Compound; Case; Theory; Remark; Distance from O to the nearest host atom [Å]; Coordination number of O
an extra O atom in amorphous Ru50Ti50; mean over cells, at the most stable site; r2SCAN; a learned potential made the glass; 1.95; 4.3